DFT results

formula & system & method & remark & +2/+1 trap level above the valence band edge of amorphous InGa$_3$Zn$_2$O$_8$ [eV] \\
\hline
tin substituting for gallium together with added hydrogen near the amorphous HfO$_2$/amorphous InGa$_3$Zn$_2$O$_8$ interface & 1.2 Å into the a-InGa$_3$Zn$_2$O$_8$ from interface 1 & HISS & one site in one model; one charge is only metastable; includes a wider rearrangement of the stack; the same calculation in HSE06 missed its lab check & 5.25 \\